DFT results

bare Si(100) in the p(2×2) buckled-dimer reconstruction, surface Si atom (bonded to 3 Si, and to C of the adsorbate; 0.2 Å below the adsorbate-free surface's top heavy atom) beside reacted GaMe3 (split into C2H6Ga (on Si) and CH3 (on Si)), adsorbed at an areal density of 0.85/nm² | r²SCAN+rVV10 (remark: other products may be lower) | shortest Si–Si bond length: 2.36 Å | longest Si–Si bond: 2.41 Å | substrate–adsorbate bond distance d(Si–C): 1.88 Å